Simulation summary

crystal & space group & system & theory & remark & conduction-band effective mass [m₀] \\
\hline
ZnIn2S2TeSe & P1 & - & PBEsol & - & 0.13 \\
Bi₂S₂Se & No. 166 & - & rMS-RPBEl & - & 0.19 \\
Ca₂ScTaO₆ & No. 123 & - & r2SCAN & doubtful & 0.45 \\
SrCaW₂O₈ & No. 82 & - & r2SCAN & doubtful & 3.41 \\
chalcopyrite CuGaTe2 & I-42d & -1.5% uniaxial strain along [100] & TASK & - & 0.11 \\
AsFBr₂ & No. 8 & - & HSE06+D3(BJ) & doubtful: it relaxed to a cell whose proportions differ from the given one's by over 8% & 0.85 \\
HfSiO4 & I41/amd & -1% uniaxial strain along [001] & AM05 & doubtful & 2.93 \\
CO₂ (carbon dioxide) & No. 60 & pressurized to 4 GPa & HSE06+D3 & - & 0.74 \\
KAuS₂O₈ & No. 2 & - & LDA & doubtful & 4.17 \\
Al₂IBr & No. 12 & with the lattice vectors of Ga₂IBr & vdW-DF-C09 & - & 0.58 \\
Tl₂O (thallium(I) oxide) & No. 166 & uniaxial [112̄0] strain of +1.5% & r2SCAN+D3(BJ) & doubtful & 0.18 \\
B5AlN4P2 & R3 & -0.5% biaxial strain in the (0001) plane & LDA & - & 0.75 \\